formula & system & theory & remark & initial-state O 1s binding energy relative to the average for oxygen in the defect-free film [eV] & O 1s BE shift (initial state only, same atom, defective minus pristine) [eV] \\
\hline
low-density amorphous structure of InGaZnO$_4$ at 5.24 grams per cubic centimetre & O atom (bonded to 2 In and 1 Ga; 3.77 Å from the defect) at an O vacancy (charge 0; the missing O was bonded to 1 In, 1 Ga and 1 Zn; nearest metals In at 1.4 Å, Ga at 1.4 Å, Zn at 2.6 Å, Zn at 3.4 Å and Zn at 3.5 Å) & r2SCAN meta-GGA & not checked against measurements; a learned potential made the glass; with the core hole its sign may differ & -0.04 & 0.01 \\